DFT results

According to r2SCAN meta-GGA, a Zn atom (bonded to 4 O; 2.94 Å from the defect) at an O vacancy holding one H (charge -1; as H on metal; the missing O was bonded to 4 Zn; nearest metals Zn at 1.6 Å, Zn at 1.8 Å, Zn at 1.9 Å, Zn at 2.1 Å and Zn at 2.9 Å) in amorphous Ga-Zn-O with Ga:Zn = 1:2 (remark: such values missed their lab check; a learned potential made the glass; it may ionize in a larger cell; metals trap two of the electrons, and in HSE06 such forms are almost never as stable as charge +1) has a zinc-67 quadrupolar coupling C_Q of 18.8 MHz and a η (EFG) of 0.64. At the r2SCAN with semicore states level, a Zn atom (bonded to 4 O at 1.88 to 2.08 Å) (the higher in coupling of 2 such) in amorphous In-Zn-O with In:Zn = 1:5 (sample 1, generated by quenching, no defect introduced) (remark: such values missed their lab check; a learned potential made the glass) shows a zinc-67 quadrupolar coupling C_Q of -29.1 MHz. According to LAK on r2SCAN geometries, a Zn atom (neighbours O at 1.94, 1.96 and 2.00 Å; H at 1.68 Å; nearest metal Zn at 3.06 Å; 1.68 Å from the defect) at an O vacancy holding one H (charge +1; as H on metal; the missing O was bonded to 3 In and 1 Zn; nearest metals Zn at 1.7 Å, In at 2.2 Å, In at 2.5 Å, In at 2.6 Å and In at 3.4 Å) in amorphous mixed oxide of indium, gallium and zinc in the atomic proportions 3:1:2 (remark: such values missed their lab check; a learned potential made the glass; includes a lasting rearrangement of the glass) has a zinc-67 quadrupolar coupling C_Q of 15.5 MHz and a η (EFG) of 0.82. According to HSE06 on r2SCAN geometries, a Zn atom (bonded to 4 O at 1.96 to 2.06 Å) in InGaZnO<sub>4</sub> (amorphous, low density, 5.53 g/cm³) (sample 6, generated by quenching, no defect introduced) (remark: such values missed their lab check; a learned potential made the glass) has a zinc-67 quadrupolar coupling C_Q of 23.0 MHz. According to HSE06 on r2SCAN geometries, a Zn atom (neighbours O at 1.88, 1.98 and 2.01 Å; H at 1.68 Å; nearest metal Zn at 2.88 Å; 1.68 Å from the defect) at an O vacancy holding two H (charge 0; as two H on metals; the missing O was bonded to 4 In; nearest metals In at 2.3 Å, In at 2.6 Å, In at 2.6 Å, In at 2.8 Å and Zn at 3.0 Å) in amorphous In-Zn-O with In:Zn = 1:2 (remark: such values missed their lab check; a learned potential made the glass) has a zinc-67 quadrupolar coupling C_Q of 14.8 MHz and a η (EFG) of 0.68. At the r2SCAN with semicore states level, a Zn atom (bonded to 4 O at 1.95 to 2.02 Å) (the lower in coupling of 2 such) in amorphous In-Zn-O with In:Zn = 1:3 (sample 2, generated by quenching, no defect introduced) (remark: such values missed their lab check; a learned potential made the glass) shows a zinc-67 quadrupolar coupling C_Q of -15.3 MHz. At the HSE06 on r2SCAN geometries level, a Zn atom (bonded to 5 O; 3.60 Å from the defect) at an O vacancy (charge 0; the missing O was bonded to 2 In and 2 Zn; nearest metals Zn at 1.7 Å, In at 1.7 Å, In at 2.3 Å, Zn at 3.0 Å and Ga at 3.5 Å) in amorphous In-Ga-Zn oxide (In:Ga:Zn = 1:1:2) (remark: such values missed their lab check; a learned potential made the glass; the structure isn't a minimum in HSE06) shows a zinc-67 quadrupolar coupling C_Q of 9.8 MHz. At the HSE06 on r2SCAN geometries level, a Zn atom (bonded to 4 O; 3.26 Å from the defect) at interstitial H (charge -1; as a hydroxyl; nearest metals Zn at 2.2 Å, Zn at 2.7 Å, In at 2.7 Å, Zn at 2.7 Å and Zn at 2.8 Å) in amorphous mixed oxide of indium, gallium and zinc in the atomic proportions 1:1:4 (remark: such values missed their lab check; a learned potential made the glass; it may ionize in a larger cell; metals trap two of the electrons, and in HSE06 such forms are almost never as stable as charge +1) shows a zinc-67 quadrupolar coupling C_Q of -11.2 MHz. At the LAK on r2SCAN geometries level, a Zn atom (bonded to 4 O; 3.73 Å from the defect) at interstitial H (charge -1; as a hydroxyl; nearest metals Ga at 2.3 Å, Ga at 2.4 Å, Ga at 2.5 Å, In at 2.5 Å and In at 2.8 Å) in amorphous mixed oxide of indium, gallium and zinc in the atomic proportions 2:3:1 (remark: such values missed their lab check; a learned potential made the glass; it may ionize in a larger cell; metals trap two of the electrons, and in HSE06 such forms are almost never as stable as charge +1) shows a zinc-67 quadrupolar coupling C_Q of -23.8 MHz. At the r2SCAN with semicore states level, a Zn atom (bonded to 5 O at 1.97 to 2.26 Å) in amorphous In-Zn oxide (In:Zn = 1:1) (defect-free, quenched sample 4) (remark: such values missed their lab check; a learned potential made the glass) shows a zinc-67 quadrupolar coupling C_Q of 29.5 MHz. At the r2SCAN meta-GGA level, a Zn atom (bonded to 5 O at 2.05 to 2.14 Å) in amorphous mixed oxide of indium, gallium and zinc in the atomic proportions 1:3:2 (sample 3, generated by quenching, no defect introduced) (remark: such values missed their lab check; a learned potential made the glass) shows a zinc-67 quadrupolar coupling C_Q of 18.0 MHz and a η (EFG) of 0.80. According to LAK on r2SCAN geometries, a Zn atom (bonded to 4 O at 1.92 to 2.00 Å) in amorphous mixed oxide of indium, gallium and zinc in the atomic proportions 1:3:6 (sample 4, generated by quenching, no defect introduced) (remark: such values missed their lab check; a learned potential made the glass) has a zinc-67 quadrupolar coupling C_Q of 14.2 MHz.